We ran DFT-PBE on a (10-10)-oriented film of magnesium telluride (about 12 Å thick) and found that its electron affinity is 3.40 eV.